{"compound": "CH3CH2O adsorbed on Ru(0001) precovered with 1.3 dmpd per nm²", "system": "1.59 nm² cell, dmpd: 2,4-dimethylpentadienyl", "method": "rev-vdW-DF2", "nearest surface Ru distance from adsorbate O [Å]": 2.15, "longest C-H bond length in the adsorbate [Å]": 1.11, "internal C-C bond length of the adsorbate [Å]": 1.51, "C–O bond distance in the adsorbate [Å]": 1.44}